First-principles data

compound, system, functional, remark, areal density of O(film)–Ti(electrode) contacts [per nm²], shortest distance from a film oxygen atom to an electrode titanium atom [angstrom], mean contact distance d(O_film–Ti_electrode) [angstrom], areal density of Hf(film)–Ti(electrode) contacts [per nm²], shortest distance from a film hafnium atom to an electrode titanium atom [angstrom], mean contact distance d(Hf_film–Ti_electrode) [angstrom]
zero-bias junction of FE Hf0.5Zr0.5O2(001) (Pca2_1) with N-terminated TiN(111) on both sides, "8 cation planes thick, ordered alloy, rock-salt TiN strained to fit the film, abrupt single-domain model, polarization counted from cubic fluorite, at the interface that the polarization points away from", r²SCAN+rVV10, not checked against measurements; an electrode reconstructed, 8.8, 1.93, 2.05, 5.0, 3.09, 3.50